Calculated properties

* AuInGe in F-43m: PET-OMAD-S (machine-learned potential) elastic constant C11 65.52 GPa, elastic constant C12 78.65 GPa, elastic constant C44 -23.62 GPa
* SrInSn in P6₃mc: PET-OMat-S (machine-learned potential) elastic constant C11 42.70 GPa, elastic constant C12 46.50 GPa, elastic constant C13 20.83 GPa, elastic constant C33 45.15 GPa, elastic constant C44 23.39 GPa
* AgAsSe in P-3m1: PET-MAD-S 1.6 (machine-learned potential) elastic constant C11 52.24 GPa, elastic constant C12 56.03 GPa, elastic constant C13 41.67 GPa, elastic constant C33 88.36 GPa, elastic constant C44 13.37 GPa
* K₃LuTa₂O₈ in P-3m1: SevenNet-0 (machine-learned potential) elastic constant C11 65.05 GPa, elastic constant C12 50.04 GPa, elastic constant C13 5.16 GPa, elastic constant C33 65.91 GPa, elastic constant C44 -0.44 GPa
* NaTlO₂ in R3m: PET-OMAD-S (machine-learned potential) elastic constant C11 153.6 GPa, elastic constant C12 64.85 GPa, elastic constant C13 27.90 GPa, elastic constant C33 146.3 GPa, elastic constant C44 -4.07 GPa
* RbLi2CuS2 in I4/mmm: MACE-MPA-0 (machine-learned potential) elastic constant C11 49.07 GPa, elastic constant C12 12.28 GPa, elastic constant C13 19.58 GPa, elastic constant C33 47.10 GPa, elastic constant C44 -2.24 GPa
* Sc₄In₂C in I4/mmm: DFT (PBEsol) (remark: doubtful: the cell is unstable against strain in DFT) elastic constant C11 155.0 GPa, elastic constant C12 25.63 GPa, elastic constant C13 46.52 GPa, elastic constant C33 115.4 GPa, elastic constant C44 -30.76 GPa
* PtAgIn6 in P-6m2: PET-OMAD-S (machine-learned potential) elastic constant C11 13.27 GPa, elastic constant C12 72.29 GPa, elastic constant C13 62.76 GPa, elastic constant C33 109.8 GPa, elastic constant C44 -1.86 GPa
* Ti₂V in P-3m1: PET-OMAD-S (machine-learned potential) elastic constant C11 121.2 GPa, elastic constant C12 134.0 GPa, elastic constant C13 94.79 GPa, elastic constant C33 150.9 GPa, elastic constant C44 14.60 GPa
* CdHgO₂ in R-3m: DFT (r2SCAN) elastic constant C11 103.9 GPa, elastic constant C12 56.89 GPa, elastic constant C13 81.41 GPa, elastic constant C33 285.3 GPa, elastic constant C44 -0.75 GPa
* Rb₂KIrCl₆ in I4/m: DFT (PBEsol) (remark: doubtful: the cell is unstable against strain in DFT) elastic constant C11 30.52 GPa, elastic constant C12 20.10 GPa, elastic constant C13 12.29 GPa, elastic constant C33 43.02 GPa, elastic constant C44 -18.00 GPa
* RbLi₂As in Fm-3m: DFT (PBEsol) (remark: doubtful: the cell is unstable against strain in DFT) elastic constant C11 70.46 GPa, elastic constant C12 7.51 GPa, elastic constant C44 -9.88 GPa
* B₂Al₃N₃P₂ in R3m: PET-OMAD-S (machine-learned potential) elastic constant C11 165.9 GPa, elastic constant C12 119.3 GPa, elastic constant C13 138.5 GPa, elastic constant C33 365.1 GPa, elastic constant C44 41.71 GPa
* GaNbF₆ in Fm-3m: SevenNet-0 (machine-learned potential) elastic constant C11 29.27 GPa, elastic constant C12 11.07 GPa, elastic constant C44 -0.50 GPa
* Ba₂Rh₂Zn in R-3m: SevenNet-0 (machine-learned potential) (remark: doubtful: it relaxed to a cell whose proportions differ from the given one's by over 8%) elastic constant C11 57.04 GPa, elastic constant C12 28.05 GPa, elastic constant C13 0.01 GPa, elastic constant C33 -0.03 GPa, elastic constant C44 -0.01 GPa
* BaHfS₃ in R-3c: MACE-MPA-0 (machine-learned potential) elastic constant C11 87.03 GPa, elastic constant C12 88.12 GPa, elastic constant C13 47.90 GPa, elastic constant C33 103.1 GPa, elastic constant C44 -28.56 GPa
* Pt2AgSn in Fm-3m: PET-MAD-S 1.6 (machine-learned potential) (remark: doubtful: the cell is unstable against strain in DFT) elastic constant C11 95.85 GPa, elastic constant C12 162.2 GPa, elastic constant C44 47.84 GPa
* W₂CuCS₂ in P3m1: DFT (PBEsol) (remark: doubtful: the cell is unstable against strain in DFT) elastic constant C11 133.2 GPa, elastic constant C12 245.7 GPa, elastic constant C13 158.1 GPa, elastic constant C33 281.3 GPa, elastic constant C44 61.10 GPa
* Cu₃Te₂ in R32: PET-OMat-S (machine-learned potential) elastic constant C11 116.5 GPa, elastic constant C12 54.37 GPa, elastic constant C13 48.27 GPa, elastic constant C33 75.34 GPa, elastic constant C44 -2.23 GPa
* ScAgSSe in R-3m: MACE-MPA-0 (machine-learned potential) elastic constant C11 74.98 GPa, elastic constant C12 70.15 GPa, elastic constant C13 57.22 GPa, elastic constant C33 89.23 GPa, elastic constant C44 30.64 GPa
* Ti₃Pt₂Au in P4/mmm: PET-OMat-S (machine-learned potential) (remark: doubtful: the cell is unstable against strain in DFT) elastic constant C11 172.7 GPa, elastic constant C12 191.3 GPa, elastic constant C13 108.0 GPa, elastic constant C33 295.3 GPa, elastic constant C44 52.23 GPa
* CuBiSe₂ in R3m: DFT (PBEsol) elastic constant C11 85.68 GPa, elastic constant C12 43.79 GPa, elastic constant C13 4.08 GPa, elastic constant C33 17.89 GPa, elastic constant C44 -1.71 GPa
* NiY₂GeO₆ in R-3: DFT (PBEsol) elastic constant C11 288.4 GPa, elastic constant C12 174.8 GPa, elastic constant C13 88.54 GPa, elastic constant C33 214.4 GPa, elastic constant C44 34.76 GPa, largest on-site spin moment 1.550 Bohr magnetons
* ZrRuPdGa in F-43m: PET-OMat-S (machine-learned potential) (remark: doubtful: the cell is unstable against strain in DFT) elastic constant C11 129.6 GPa, elastic constant C12 179.1 GPa, elastic constant C44 58.48 GPa
* SnInSeS in R3m: SevenNet-0 (machine-learned potential) elastic constant C11 38.02 GPa, elastic constant C12 16.74 GPa, elastic constant C13 5.94 GPa, elastic constant C33 13.77 GPa, elastic constant C44 -14.40 GPa
* HfTa3P2 in I4mm: DFT (PBEsol) (remark: doubtful: the cell is unstable against strain in DFT) elastic constant C11 217.3 GPa, elastic constant C12 245.3 GPa, elastic constant C13 135.9 GPa, elastic constant C33 412.2 GPa, elastic constant C44 82.89 GPa
* LuTaO₄ in I-4m2: DFT (PBEsol) (remark: doubtful: the cell is unstable against strain in DFT) elastic constant C11 358.3 GPa, elastic constant C12 101.8 GPa, elastic constant C13 127.8 GPa, elastic constant C33 197.0 GPa, elastic constant C44 -7.02 GPa
* Zr₂PdAu in P4/mmm: PET-MAD-S 1.6 (machine-learned potential) elastic constant C11 143.8 GPa, elastic constant C12 78.38 GPa, elastic constant C13 123.2 GPa, elastic constant C33 194.7 GPa, elastic constant C44 60.32 GPa
* AuSbSe2 in R-3m: PET-OMat-S (machine-learned potential) elastic constant C11 87.51 GPa, elastic constant C12 65.04 GPa, elastic constant C13 53.74 GPa, elastic constant C33 74.40 GPa, elastic constant C44 -2.19 GPa
* Cd₄SnSb in P4/mmm: MACE-MPA-0 (machine-learned potential) (remark: doubtful: the cell is unstable against strain in DFT) elastic constant C11 43.27 GPa, elastic constant C12 25.17 GPa, elastic constant C13 32.25 GPa, elastic constant C33 42.50 GPa, elastic constant C44 -3.77 GPa
* GaAlBi₂ in I-42d: optB88-vdW elastic constant C11 54.70 GPa, elastic constant C12 26.69 GPa, elastic constant C13 26.68 GPa, elastic constant C33 55.09 GPa, elastic constant C44 25.89 GPa
* PbSnAs₂ in I-42d: DFT (r2SCAN) (remark: doubtful: it relaxed to a cell whose proportions differ from the given one's by over 8%) elastic constant C11 88.17 GPa, elastic constant C12 50.51 GPa, elastic constant C13 32.85 GPa, elastic constant C33 21.12 GPa, elastic constant C44 14.23 GPa